Computed values

[DFT-HSE06] interstitial H near the interface of pseudomorphic Al0.25Ga0.75N on GaN(0001), 5.0 Å into the Al0.25Ga0.75N from interface 1, the Ga face, (0001), of GaN against Al0.25Ga0.75N, bonded to 1 Ga + 1 N at charge +1, bonded to 1 Al + 2 Ga at charge -1 (remark: one site in one model; a metastable level; this method missed its lab check): ε_vert(0→-1) − E_VBM(GaN) = 3.12 eV, E(q = -1, geometry of q = 0) − E(q = -1, relaxed geometry) = 1.15 eV, ε_vert(-1→0) − E_VBM(GaN) = 1.01 eV, E(q = 0, geometry of q = -1) − E(q = 0, relaxed geometry) = 0.96 eV, mass-weighted structural difference between the equilibrium geometries in charge states 0 and -1 = 2.0 amu^½ Å
[DFT-HSE06] Ga vacancy near the interface of Al2O3 on GaN(0001), 0.8 Å into the GaN from interface 1, the Ga face, (0001), of GaN against Al2O3, at a site bonded to 3 N + 1 O (remark: one site in one model; the defect moves or rebonds away from this site; includes a wider rearrangement of the stack; not converged with the cell's size; this method missed its lab check): ε_vert(+4→+3) − E_VBM(GaN) = 1.00 eV, E(q = +3, geometry of q = +4) − E(q = +3, relaxed geometry) = 0.78 eV, ε_vert(+3→+4) − E_VBM(GaN) = -0.59 eV, E(q = +4, geometry of q = +3) − E(q = +4, relaxed geometry) = 0.81 eV, mass-weighted structural difference between the equilibrium geometries in charge states +4 and +3 = 2.6 amu^½ Å